Calculated properties

* Rh(211) surface reaction between an adsorbed hfac ligand and CH$_{3}$OH* that produces H(hfac)* and CH$_{3}$O*, Hhfac: hexafluoroacetylacetone (enol), hfac: hexafluoroacetylacetonate: rev-vdW-DF2 (remark: this method missed its lab check) activation barrier with respect to the separately adsorbed reactants 0.34 eV
* isolated neutral Tc–Rh atom pair, zero of energy at infinitely separated atoms, lowest electronic state obtained: scalar-relativistic MP2 (remark: not checked against measurements) pair potential V(r) at r = 1.1 Å 110.2 eV, pair potential V(r) at r = 1.2 Å 64.51 eV, pair potential V(r) at r = 1.3 Å 36.20 eV
* gas-phase reaction MoCl5 + SiH4 → MoHCl4 + SiH3Cl: ωB97M(2)//PBE0-D3(BJ) (remark: not checked against measurements) single-step enthalpy of the transition state relative to separated reactants at 298 K 54.6 kJ mol⁻¹
* gaseous TaH2Cp2: ωB97X-D3(BJ) dipole moment 2.57 D
* gas-phase reaction AlEt3(py) → AlEt3 + pyridine, py: pyridine: a collision-limit estimate on r²SCAN-D4//PBE0-D3(BJ) (remark: not checked against measurements) log10 of an upper bound on the high-pressure rate constant in s⁻¹ at 200 °C 5.7, log10 of an upper bound on the high-pressure rate constant in s⁻¹ at 300 °C 7.9, log10 of an upper bound on the high-pressure rate constant in s⁻¹ at 400 °C 9.5
* bare α-Al2O3(0001), etch step CHF3(g) → CF2 (near the surface, with no covalent bond to it) + F (on 1 Al) + H (on 1 O) (CHF3 breaking its C-F bond), 1.37 nm² cell: transition-state theory on ωB97M-V//r²SCAN+rVV10 (remark: not checked against measurements) log10 of the gas-surface reaction rate per open site in s⁻¹ at 1 Torr and 250 °C, gas phase as the initial state 3.1, log10 of the gas-surface reaction rate per open site in s⁻¹ at 1 Torr and 600 °C, gas phase as the initial state 2.7, log10 k (k in s⁻¹) at 25 °C, starting from the adsorbed state 2.7, log10 k (k in s⁻¹) at 250 °C, starting from the adsorbed state 6.9, log10 k (k in s⁻¹) at 600 °C, starting from the adsorbed state 9.3
* freestanding (11-20)-oriented α-Ga$_{2}$O$_{3}$ (corundum structure, R-3c) film 6 cation layers thick, reference cell for hkl: 5.0 × 5.0 × 13.4 Å, adsorbate loading per face: 4 H$_{2}$O per 39 Å²: r²SCAN+rVV10 (remark: the same calculation in HSE06 missed its lab check; some molecules are loosely bound and turn easily; sensitive to the arrangement of H; the k-mesh can miss a band edge) IP (bulk VBM, higher-vacuum-level side) 7.33 eV, bulk-referenced IP of the surface with the lower vacuum energy 7.29 eV
* an extra Rb atom in amorphous InGaZnO4, charge +1, mean over cells: r²SCAN (remark: a learned potential made the glass) Bader charge of Rb at the transition state of migration 0.78 e, total spin magnetic moment at the top of the migration barrier 0 Bohr magnetons, distance between Rb and the closest neighboring atom in the activated state of migration 2.47 Å, saddle-point strain energy of the amorphous network during migration 3.29 eV
* low-density a-InGaZnO$_{4}$ model with ρ = 5.24 g·cm⁻³, nearest metal to an H on metal at interstitial H (charge -1): LAK ΔSCF on r²SCAN geometries (remark: not checked against measurements; a learned potential made the glass; some sites include a lasting rearrangement of the glass; most sites probably have a lower form) 1-sigma scatter of the In 3d core-electron binding energy shift (ΔCEBE) across 10 sites where the atom concerned is indium 0.31 eV
* clean (110) surface of tungsten, C atom (in C4H10AlO; bonded to 3 H and Al) of reacted AlMe2(OiPr) (split into C4H10AlO (on W) and CH3 (on W)), θ = 0.88 nm⁻²: r²SCAN on r²SCAN+rVV10 geometries (remark: other products may be lower) Bader effective charge of carbon in the ground state -0.72 e
* shorted MIM capacitor with a wurtzite Al$_{0.67}$Sc$_{0.33}$N(0001) dielectric and Pt(111) electrodes, 8 cation planes thick, ordered alloy with zigzag chains of the rarer cation, fcc Pt strained to fit the film, abrupt single-domain model, with 1/3 H added for each outermost cation at its top interface, polarized toward the top interface: spin-polarized r²SCAN+rVV10 on geometries relaxed without spin (remark: the same calculation in HSE06 missed its lab check) conduction-band offset from the electrode Fermi level (P away from the interface) 1.88 eV, electron barrier height for polarization directed toward the interface 2.15 eV, hole barrier height for polarization directed away from the interface 1.46 eV, hole barrier height for polarization directed toward the interface 1.20 eV
* HF-mediated Al–N bond scission in aqueous [Al(OH)$_{3}$–NH$_{2}$]⁻ (cluster model for AlN in alkaline media), explicit solvation by 3 further H2O, 1 mol dm⁻³ etchant, mechanism in which the metal first coordinates the new ligand: PBE0-D3(BJ)/SMD//B3LYP-D4 (remark: this method missed its lab check; the change with temperature is unreliable; the metal has fewer neighbors than in many solids, so may react far more easily than its film; the metal may hold too few waters; ωB97M-V's barriers on metals are below measured ones) log10 of the reaction rate per bond in 1/s from the Eyring equation at 80 °C with 1 M etchant 11.4
* gaseous Si(NH2)(NMe2)2, name: amidobis(dimethylamido)silicon: ωB97X-D3(BJ) Si partial atomic charge (Hirshfeld) 0.30 e, amido ligand charge (Hirshfeld) -0.10 e, Hirshfeld group charge per coordinated dimethylamide -0.11 e, Hirshfeld spin population on the Si atom 0.64, sum of Hirshfeld atomic spin populations over the amido ligand 0.11, Hirshfeld spin population per dimethylamido ligand 0.13
* bare molybdenum(110), MoCl5 adsorbed on a full inhibitor layer of CF3COOH (bound by CF3COOH → C2OF3* + O* + ½ H2; 3.9 per nm²), less one molecule per cell,, at a gas pressure of 10 Pa, in a 1.54 nm² simulation cell: transition-state theory on rev-vdW-DF2//r²SCAN+rVV10 (remark: not checked against measurements; the inhibitors move aside, over an unknown barrier; with estimated vibrations) base-10 logarithm of the equilibrium fractional coverage of the intact adsorbate at 400 °C, without reactions -1.7
* O vacancy that has trapped two H in amorphous In–Ga oxide of composition In:Ga = 1:5, site mean: HSE (remark: a learned potential made the glass; not checked against measurements; the RPA puts such levels lower in energy) trap depth E$_{c}$ − E$_{t}$ (2+/0) -0.03 eV, energy of the conduction band minimum relative to the (+2/0) transition level, after any downhill hop at each charge -0.01 eV
* aqueous cleavage of the Ge-H bond of GeH(GeH3)2-H (a cluster model of germanium) by HF with HCl, adduct-free direct pathway, 1 M etchant as a preformed complex, 3 added explicit waters: r²SCAN-D4/SMD//B3LYP-D4 (remark: this method missed its lab check; ωB97M-V's barriers for Ge and SiGe are far above those from measured etch rates) Gibbs free energy barrier at 25 °C (largest rise from the reactants or any preceding minimum) 108.5 kJ mol⁻¹, log₁₀(k$_{TST}$/s⁻¹) per bond (25 °C, [preassociated etchant] = 1 M) -6.2